Calculated properties

gaseous CrOBr (name: bromooxochromium) was studied in binary-encounter-Bethe (BEB) theory on G0W0 levels//ωB97X-D3(BJ) (remark: not checked against measurements), where its peak total electron-impact ionization cross section equals 9.18 Å² and its electron energy at the peak of the ionization cross section equals 78 eV.